DFT results

When monolayer NbOCl2 in the NbOI2 structure (at +2% strain along the halogen-bridged axis with the other axis held, in a form with no polar shift, on the polar form's lattice) is calculated with DFT-LDA (remark: not checked against measurements), the relative energy (polar phase set to zero) is 2.33 meV per 8-atom cell.